Q: What does r²SCAN+rVV10 give for tetragonal Ag4 Ba1 Mg2 [I4/mmm]?
A: The energy of formation is -0.20 eV per atom.

Q: What does SevenNet-l3i5 (machine-learned potential) give for In4AlN2Sb3 [R3m]?
A: The energy of formation is 0.15 eV per atom.

Q: What does rev-vdW-DF2 give for tetragonal Cu1 Pd2 Sc1 [I4/mmm]?
A: The energy of formation is -0.70 eV per atom.

Q: What does DFT-PBEsol give for rhombohedral ordered Mg0.75Zn0.25O [R-3m]?
A: The energy of formation is -2.46 eV per atom.

Task: estimate the BEEF-vdW result for tetragonal In1 N4 Sc1 Y2 [P4/mmm].
Answer: energy of formation -1.18 eV per atom

Task: estimate the DFT-HSE06 result for cubic Ag3 Mg4 Pt1 Sb4 [P-43m] (remark: doubtful: it includes the strain energy of another functional's geometry).
Answer: energy of formation -0.43 eV per atom

Q: What does SevenNet-0 (machine-learned potential) give for WMoN [C2/m]?
A: The energy of formation is -0.23 eV per atom.

Q: What does DFT-r2SCAN give for Mg2LaCu [F-43m]?
A: The energy of formation is -0.08 eV per atom.

Task: estimate the DFT-HSE06 result for L12 Fe3Ga [Pm-3m].
Answer: energy of formation -0.11 eV per atom

Q: What does DFT-PBEsol give for monoclinic Au1 Cu1 K2 Te2 [C2/m]?
A: The energy of formation is -0.55 eV per atom.

Q: What does DFT-HSE06 give for NiRhAl2 [I-4m2]?
A: The energy of formation is -0.82 eV per atom.

Task: estimate the PET-MAD-S 1.6 (machine-learned potential) result for triclinic Ag2 In1 S1 Sc1 Se3 [P1].
Answer: energy of formation -0.86 eV per atom